First-principles data

C₁₀H₄F₂O₂Te [Pnma, orthorhombic] by r2SCAN+rVV10 → V/N 11.9 Å³/atom
Na₂AlH₅ [P4/mmm, tetragonal], ε_biax = +1.2% in the (110) plane by DD-PBE0 → calculated energy band gap 4.32 eV
Sc₄Co [I4/m, tetragonal] by DFT-PBEsol → V/N 20.0 Å³/atom
Li₂TlAsS₄ [I-42m, tetragonal] by DFT-PBEsol (remark: doubtful: two programs disagree under PBEsol) → m_e* 1.44 m₀
C₁₄H₁₂CoN₂O₁₀ [P-1, triclinic] by r2SCAN+rVV10 → cell parameter a 4.927 Å, lattice constant b 6.502 Å, c 12.10 Å, mass density 2.003 g/cm³, ⟨d_NN⟩ 1.170 Å, shortest Co–neighbor distance in the first coordination shell 2.068 Å
C₄H₆N₂Te₂Ge [Pmmn, orthorhombic], under 2 GPa by rVV10 (remark: doubtful: the cell isn't fully relaxed; without LO-TO splitting) → highest optical phonon frequency at Γ 3077 cm-1
CdMnO₃ [I4/mcm, tetragonal] by MACE-MPA-0 (machine-learned potential) (remark: not the ground state) → V/N 10.9 Å³/atom
Ca3PbSe4 [Imma] by hybrid DFT (HSE06) → V/N 27.2 Å³/atom
GeSSe [P6₃mc, hexagonal] by DFT (LDA) → shear modulus (VRH average) 20.99 GPa, modulus of elasticity (Hill average) 53.94 GPa, second-order elastic constant C11 128.8 GPa, second-order elastic constant C12 55.84 GPa, second-order elastic constant C13 29.61 GPa, second-order elastic constant C33 26.59 GPa
PdCu₄Sn [F-43m, cubic] by hybrid DFT (HSE06) → calculated energy band gap 0.00 eV
Y3ScO6 [R3], +1.6% uniaxial strain along [0001], other dimensions held by WC → calculated energy band gap 4.57 eV
Zr6IrSe2 [P-62m] by r2SCAN+rVV10 (remark: doubtful: it includes the strain energy of another functional's geometry) → heat of formation -0.94 eV/atom
NbNi₅ [C2/m, monoclinic] by DFT (r2SCAN) → V/N 11.5 Å³/atom
Mn2Ni2PdCu [P4/mmm] by PET-OMat-S (machine-learned potential) → V/N 12.8 Å³/atom
CoAg [P3m1], on the lattice of CoCu by DFT (r2SCAN) → density of states within about 0.2 eV of the Fermi energy 0.359 states/eV per atom, average band velocity magnitude at E_F 7.036 10⁵ m/s, spin polarisation near the Fermi level -37.79 %, largest local spin magnetic moment μ_spin 1.827 μB
Co₄PtNi₅ [C2/m, monoclinic] by SevenNet-0 (machine-learned potential) (remark: without LO-TO splitting) → highest optical phonon frequency at Γ 266 cm-1